First-principles data

compound & symmetry & system & functional & remark & result \\
\hline
monoclinic TaAgSrS$_4$ (001) & P2$_1$/m, #11 & 7.7 Å thick film & r2SCAN & - & conduction band minimum below the vacuum level 3.39 eV \\
tetragonal Cu$_2$MgSiSe$_4$ (100) & I$\bar{4}$2m, #121 & 8.5 Å thick film & r2SCAN & doubtful: the cells may differ in a second way, such as a distortion that only some of them made, so their differences needn't come from the stated change & E$_{surf}$ 0.88 J/m² \\
tetragonal ZnCuY$_2$As$_2$O$_2$ & P$\bar{4}$m2, #115 & - & r²SCAN+SOC & - & N(E) within ~0.4 eV of E$_F$ 0.200 states/eV per atom \\
monoclinic potassium cyanide (KCN) & Cc, #9 & (010) face, 10.9 Å thick film & r2SCAN & - & calculated minimum direct energy gap 5.673 eV \\
monoclinic GaIn$_3$Se$_4$ & Cm, #8 & lead atom occupying an indium lattice site (site 3 of 3), site fraction 1/12 & r²SCAN+rVV10 & - & calculated energy gap between occupied and unoccupied states 0.000 eV \\
LaInSe2 & R-3m & - & r2SCAN & - & volume 31.9 Å3/atom \\
A15 IrNb$_3$ & - & zirconium atom occupying an iridium lattice site, site fraction 1/8 & r²SCAN+SOC & - & N(E) within ~0.4 eV of E$_F$ 0.740 states/eV per atom \\
monoclinic Zn$_4$Pt$_2$La$_3$ & C2/m, #12 & neutral oxygen at an interstitial site, cell size N$_{atoms}$ = 27 & PBEsol & - & N(E) within ~0.4 eV of E$_F$ 0.629 states/eV per atom \\
tetragonal IrLaGe$_2$Si (100) & I4mm, #107 & 4.4 Å thick film & vdW-DF2 & doubtful: it includes the strain energy of another functional's geometry & E$_{surf}$ 0.68 J/m² \\
rhombohedral Al$_4$PtRu & R$\bar{3}$m, #166 & neutral antisite ruthenium on the aluminum sublattice (4-fold site), cell size N$_{atoms}$ = 24 & r2SCAN & - & average outward relaxation of the first-neighbor shell around the defect -0.019 Å; largest host-atom relaxation distance 0.115 Å \\
orthorhombic Ti$_3$Zr$_5$N$_4$ & Pmm2, #25 & neutral antisite titanium on the zirconium sublattice (site 3 of 4), pure-element reservoirs, 36-atom supercell & r²SCAN+D3(BJ) & - & E$_{form}$ -0.11 eV \\
tetragonal AgPt$_4$ & I4/m, #87 & - & PBEsol & - & stiffness matrix element C33 290.0 GPa; stiffness matrix element C44 94.75 GPa; Voigt-Reuss-Hill Poisson ratio ν$_{VRH}$ 0.390; polycrystalline P-wave velocity 4.104 km/s; transverse elastic wave velocity in the polycrystal 1.742 km/s; Θ$_D$ (elastic) 236.3 K \\
Mn2ZnO6 & P-31m & neutral O vacancy, 27-atom cell & PBEsol & - & N(E) within ~0.4 eV of E$_F$ 0.391 states/eV per atom; spin polarization near the Fermi level 98.87 %; total spin moment per cell 14 μ_B; maximum local spin moment 2.183 μ_B \\
monoclinic Al$_3$Ru$_6$NbTi$_2$ & C2/m, #12 & - & PBEsol & - & N(E) within ~0.4 eV of E$_F$ 0.687 states/eV per atom \\
cubic Ni$_3$CdO$_4$ & Pm$\bar{3}$n, #223 & - & r2SCAN & - & N(E) within ~0.4 eV of E$_F$ 0.321 states/eV per atom \\
monoclinic Ir$_2$Fe & C2/m, #12 & - & PBEsol & not the ground state; without LO-TO splitting & highest optical phonon frequency at Γ 264 cm-1 \\
ZrAu2Ga & Fm-3m & (110) surface, 7.0 Å film & HSE06 & - & work function φ 4.37 eV \\
GeO2 & C2/m & (110) surface, 11.3 Å film & SCAN+rVV10 & - & conduction band minimum below the vacuum level 5.33 eV \\
tetragonal BeSiSb$_2$ (110) & I$\bar{4}$2d, #122 & 6.1 Å thick film & LAK & - & calculated band-gap energy 0.00 eV \\
In6Ga2Bi & C2/m & - & PBEsol & - & lowest q = 0 optical phonon frequency ν$_{opt}$ (minus sign if imaginary) 22.91 cm-1 \\
Co3Ga & - & (100) film, about 7 Å thick, with Sn for the outermost Ga & HSE06 & - & N(E) within ~0.2 eV of E$_F$ 0.236 states/eV per atom; spin polarization near the Fermi level -13.84 %; maximum local spin moment 1.890 μ_B \\
monoclinic In$_3$ScY$_2$Se$_6$ (010) & C2/m, #12 & 6.0 Å thick film & PBEsol & - & conduction band minimum below the vacuum level 3.56 eV \\
Tl2Se5 & C2/m & - & r2SCAN & - & volume 28.7 Å3/atom \\
monoclinic ZrMgK$_2$Se$_2$S$_2$ & P2/m, #10 & - & WC & doubtful: it includes the strain energy of another functional's geometry & excess enthalpy over a mechanical mixture of P2/m K$_2$MgZrS$_4$ and P2/m K$_2$MgZrSe$_4$ 3.979 meV/atom \\